[HSE06] an O vacancy with added H near the interface of orthorhombic Hf0.5Zr0.5O2(100) on amorphous Al2O3, 0.0 Å into the amorphous Al2O3 from interface 1 (remark: one site in one model; a metastable level; this method missed its lab check): transition level above valence band of orthorhombic Hf0.5Zr0.5O2 (+1/0) = 5.12 eV, transition level above valence band of orthorhombic Hf0.5Zr0.5O2 (0/-1) = 5.03 eV
[TASK] complex of one oxygen vacancy and 2 hydrogen atoms near the interface of orthorhombic-phase Hf0.5Zr0.5O2(100) on amorphous SiO2, 3.0 Å into the orthorhombic Hf0.5Zr0.5O2 from interface 1 (remark: one site in one model; a metastable level in HSE06; the same calculation in HSE06 missed its lab check): transition level above valence band of orthorhombic Hf0.5Zr0.5O2 (+2/+1) = 4.51 eV, transition level above valence band of orthorhombic Hf0.5Zr0.5O2 (+1/0) = 1.47 eV